DFT results

2H-tungsten diselenide, Pt replacing W; HSE06; transition level above valence band (+1/0) 0.22 eV; transition level below conduction band (+1/0) 1.31 eV; transition level above valence band (0/-1) 0.83 eV; transition level below conduction band (0/-1) 0.69 eV; transition level above valence band (-1/-2) 1.50 eV; transition level below conduction band (-1/-2) 0.02 eV
MgF2 (Pbcn), (001) surface, ending in F over Mg, from the bulk band edges; r2SCAN; ionization energy 9.80 eV